Calculated properties

CaLa2GeN in P4/mmm, tetragonal was studied in PET-MAD-S 1.6 (machine-learned potential), where its lowest zone-centre optic mode frequency (negative when imaginary) equals 52.93 cm^-1. hcp elemental cadmium in P6_3/mmc, hexagonal (pressurized to 1.5 GPa) was studied in HSE06, where its calculated electronic band gap equals 0.00 eV. Experimentally, Cd (P63/mmc) at ambient pressure has a band gap of 0 eV (a metal, no gap). Within r2SCAN+D3(BJ), W3MoS4Te4 in P3m1, trigonal (-1% isotropic strain within the (0001) plane) is found to have a cell volume per atom of 21.1 Å^3/atom. YNi4In in F-43m, cubic was studied in PET-OMat-S (machine-learned potential), where its G_H equals 56.18 GPa, its modulus of elasticity (Hill average) equals 147.4 GPa, its elastic tensor component C11 equals 186.6 GPa, its elastic tensor component C12 equals 102.0 GPa, its elastic tensor component C44 equals 67.94 GPa and its Poisson's ratio from the Hill-averaged bulk and shear moduli equals 0.311. Within HSE06, Fe2Zn2OSe3 in C222, orthorhombic (lattice parameters set to Fe2Zn2OTe3 values) (remark: doubtful: it relaxed to a cell whose proportions differ from the given one's by over 8%) is found to have a magnetic moment of 0.00 μB per atom. AgIn2PSe2 in I-4m2 (+1% biaxial strain in the (001) plane) was studied in LDA, where its strain energy equals 0.909 meV/atom and its average in-plane stress (σ_xx + σ_yy)/2 (tensile > 0) equals 0.552 GPa. Within HSE06, BaFe2C2 in I4/mmm, tetragonal is found to have an elastic tensor component C33 of 185.8 GPa, an elastic tensor component C44 of 31.28 GPa, a Poisson's ratio from the Hill-averaged bulk and shear moduli of 0.252, a polycrystalline longitudinal sound velocity of 6.015 km/s, a speed of sound (shear waves, polycrystal) of 3.465 km/s and a Debye temperature Θ_D from the average sound velocity of 479.4 K. MgPtO3 in R3c, rhombohedral was studied in optB86b-vdW, where its conduction-band effective mass equals 2.02 m_e. Sc4PSe3 in Pm-3m, cubic was studied in TM (remark: doubtful), where its density of states within about 0.2 eV of the Fermi energy equals 0.472 states/eV per atom. Within r2SCAN, V3Ge2Sn in P3m1 (remark: doubtful) is found to have a calculated electronic band gap of 0.00 eV. BaSrPtGa in R3m, rhombohedral was studied in r2SCAN (remark: doubtful), where its electrical resistivity at 300 K equals 63.9 uOhm cm. Within r2SCAN, Ga6P2As3Sb in P-4m2 is found to have a cell volume per atom of 22.8 Å^3/atom. ferroelectric LiTaO3 in R3c (-0.8% biaxial strain in the (10-10) plane) was studied in r2SCAN+D3(BJ), where its calculated min. direct gap equals 4.399 eV. When unstrained LiTaO3 (R3c) is measured, the smallest direct gap is 4.9 eV (298 K). Within PBEsol, V3Mn in Cmmm, orthorhombic is found to have a cell volume per atom of 12.2 Å^3/atom. Within HISS, Sr3Ca5As4 in C2, monoclinic is found to have a cell volume per atom of 29.9 Å^3/atom. Within MACE-MPA-0+D3(BJ) (machine-learned potential), In2Ga5N7 in R3m is found to have a lowest zone-centre optic mode frequency (negative when imaginary) of 42.61 cm^-1.